DFT results

- AgCd2GaS4 (Pmn21): ensemble Monte Carlo (on r²SCAN's valleys corrected by HSE06) mean electron velocity over the first 50 nm of travel (E = 100 kV/cm) 2.50 10⁷ cm/s, electron drift velocity v<sub>d</sub> at E = 100 kV/cm 1.39 10⁷ cm/s
- Ag<sub>2</sub>GeTeS<sub>2</sub> (#9), bands: hse06, direction: fastest, kelvin: 300, field: 100, length: 50: ensemble Monte Carlo (on r²SCAN's valleys corrected by HSE06) mean electron velocity over the first 50 nm of travel (E = 100 kV/cm) 2.46 10⁷ cm/s, electron drift mobility in the field direction from Monte Carlo simulation 1100 cm²/(V s)
- SrHg2Se2S (Cmc21): ensemble Monte Carlo (on r²SCAN's valleys corrected by HSE06) (remark: with imaginary phonons left out, with the atoms held under strain) mean electron velocity over the first 50 nm of travel (E = 100 kV/cm) 1.50 10⁷ cm/s, electron drift velocity v<sub>d</sub> at E = 100 kV/cm 0.76 10⁷ cm/s
- InCd<sub>2</sub>AgS<sub>4</sub> (#8): ensemble Monte Carlo (on r²SCAN's valleys corrected by HSE06) mean electron velocity over the first 50 nm of travel (E = 100 kV/cm) 2.63 10⁷ cm/s, electron drift velocity v<sub>d</sub> at E = 100 kV/cm 1.35 10⁷ cm/s
- chalcopyrite lithium indium selenide: ensemble Monte Carlo (on r²SCAN's valleys corrected by HSE06) mean electron velocity over the first 50 nm of travel (E = 100 kV/cm) 1.67 10⁷ cm/s, electron drift velocity v<sub>d</sub> at E = 100 kV/cm 1.29 10⁷ cm/s
- MgCu<sub>2</sub>SiSe<sub>2</sub>S<sub>2</sub> (#5), bands: hse06, direction: fastest, kelvin: 300, field: 100, length: 50, height: 0.62: ensemble Monte Carlo (on r²SCAN's valleys corrected by HSE06, with an input set by hand) (remark: with an input chosen by hand) mean electron velocity over the first 50 nm of travel (E = 100 kV/cm) 2.22 10⁷ cm/s, electron drift mobility in the field direction from Monte Carlo simulation 700 cm²/(V s)
- YSbSe<sub>3</sub> (#11): ensemble Monte Carlo (on r²SCAN's valleys corrected by HSE06) mean electron velocity over the first 50 nm of travel (E = 100 kV/cm) 0.85 10⁷ cm/s, electron drift velocity v<sub>d</sub> at E = 100 kV/cm 0.86 10⁷ cm/s
- AlNaS<sub>2</sub> (#122): ensemble Monte Carlo (on r²SCAN's valleys corrected by HSE06) mean electron velocity over the first 50 nm of travel (E = 100 kV/cm) 0.90 10⁷ cm/s, electron drift velocity v<sub>d</sub> at E = 100 kV/cm 0.94 10⁷ cm/s
- CdCa<sub>2</sub>Se<sub>3</sub> (#9), bands: hse06, direction: fastest, kelvin: 300, field: 100, length: 50, alpha: 1.8: ensemble Monte Carlo (on r²SCAN's valleys corrected by HSE06, with an input set by hand) (remark: with an input chosen by hand) mean electron velocity over the first 50 nm of travel (E = 100 kV/cm) 0.962 10⁷ cm/s, electron drift mobility in the field direction from Monte Carlo simulation 140 cm²/(V s)
- Cd<sub>2</sub>MgSe<sub>3</sub> (#36), bands: hse06, direction: fastest, kelvin: 300, field: 100, length: 50: ensemble Monte Carlo (on r²SCAN's valleys corrected by HSE06) mean electron velocity over the first 50 nm of travel (E = 100 kV/cm) 2.76 10⁷ cm/s, electron drift mobility in the field direction from Monte Carlo simulation 510 cm²/(V s)
- Ag2BeSiSe4 (I-4): ensemble Monte Carlo (on r²SCAN's valleys corrected by HSE06) mean electron velocity over the first 50 nm of travel (E = 100 kV/cm) 2.82 10⁷ cm/s, electron drift velocity v<sub>d</sub> at E = 100 kV/cm 1.07 10⁷ cm/s
- CdZn4Se5 (I-4), bands: hse06, direction: fastest, kelvin: 300, field: 100, length: 50: ensemble Monte Carlo (on r²SCAN's valleys corrected by HSE06) mean electron velocity over the first 50 nm of travel (E = 100 kV/cm) 3.49 10⁷ cm/s, electron drift mobility in the field direction from Monte Carlo simulation 900 cm²/(V s)
- ScCuBaSe<sub>3</sub> (#63): ensemble Monte Carlo (on r²SCAN's valleys corrected by HSE06) mean electron velocity over the first 50 nm of travel (E = 100 kV/cm) 0.73 10⁷ cm/s, electron drift velocity v<sub>d</sub> at E = 100 kV/cm 0.77 10⁷ cm/s
- ZnAlAsS (I212121), bands: hse06, direction: fastest, kelvin: 300, field: 100, length: 50, height: 0.4: ensemble Monte Carlo (on r²SCAN's valleys corrected by HSE06, with an input set by hand) (remark: with an input chosen by hand) mean electron velocity over the first 50 nm of travel (E = 100 kV/cm) 1.77 10⁷ cm/s, electron drift mobility in the field direction from Monte Carlo simulation 390 cm²/(V s)
- AlHg<sub>2</sub>CuS<sub>4</sub> (#82), bands: hse06, direction: fastest, kelvin: 300, field: 100, length: 50, alpha: 0.63: ensemble Monte Carlo (on r²SCAN's valleys corrected by HSE06, with an input set by hand) (remark: with an input chosen by hand) mean electron velocity over the first 50 nm of travel (E = 100 kV/cm) 3.28 10⁷ cm/s, electron drift mobility in the field direction from Monte Carlo simulation 620 cm²/(V s)
- defect chalcopyrite cadmium thiogallate: ensemble Monte Carlo (on r²SCAN's valleys corrected by HSE06) mean electron velocity over the first 50 nm of travel (E = 100 kV/cm) 1.79 10⁷ cm/s, electron drift velocity v<sub>d</sub> at E = 100 kV/cm 1.67 10⁷ cm/s
- CuPt-ordered GaAlAs2 (R3m): ensemble Monte Carlo (on r²SCAN's valleys corrected by HSE06) mean electron velocity over the first 50 nm of travel (E = 100 kV/cm) 3.90 10⁷ cm/s, electron drift velocity v<sub>d</sub> at E = 100 kV/cm 1.01 10⁷ cm/s
- InAg<sub>2</sub>BS<sub>4</sub> (#82): ensemble Monte Carlo (on r²SCAN's valleys corrected by HSE06) mean electron velocity over the first 50 nm of travel (E = 100 kV/cm) 2.24 10⁷ cm/s, electron drift velocity v<sub>d</sub> at E = 100 kV/cm 1.35 10⁷ cm/s
- SnBiO<sub>2</sub>Br (#107): ensemble Monte Carlo (on r²SCAN's valleys corrected by HSE06) mean electron velocity over the first 50 nm of travel (E = 100 kV/cm) 1.13 10⁷ cm/s, electron drift velocity v<sub>d</sub> at E = 100 kV/cm 1.21 10⁷ cm/s
- AlCdSbTe (#160): ensemble Monte Carlo (on r²SCAN's valleys corrected by HSE06) mean electron velocity over the first 50 nm of travel (E = 100 kV/cm) 3.39 10⁷ cm/s, electron drift velocity v<sub>d</sub> at E = 100 kV/cm 0.76 10⁷ cm/s
- GaZn<sub>2</sub>AgSe<sub>4</sub> (#121): ensemble Monte Carlo (on r²SCAN's valleys corrected by HSE06) mean electron velocity over the first 50 nm of travel (E = 100 kV/cm) 3.68 10⁷ cm/s, electron drift velocity v<sub>d</sub> at E = 100 kV/cm 0.68 10⁷ cm/s
- MgZn2Se3 (Cc), bands: hse06, direction: fastest, kelvin: 300, field: 100, length: 50, height: 0.9: ensemble Monte Carlo (on r²SCAN's valleys corrected by HSE06, with an input set by hand) (remark: with an input chosen by hand) mean electron velocity over the first 50 nm of travel (E = 100 kV/cm) 2.79 10⁷ cm/s, electron drift mobility in the field direction from Monte Carlo simulation 600 cm²/(V s)
- ZnMg<sub>2</sub>As<sub>2</sub> (#156): ensemble Monte Carlo (on r²SCAN's valleys corrected by HSE06) (remark: with couplings borrowed from higher states) mean electron velocity over the first 50 nm of travel (E = 100 kV/cm) 1.35 10⁷ cm/s, electron drift velocity v<sub>d</sub> at E = 100 kV/cm 0.99 10⁷ cm/s
- CdZnSe2 (P-4m2): ensemble Monte Carlo (on r²SCAN's valleys corrected by HSE06) mean electron velocity over the first 50 nm of travel (E = 100 kV/cm) 3.68 10⁷ cm/s, electron drift velocity v<sub>d</sub> at E = 100 kV/cm 0.79 10⁷ cm/s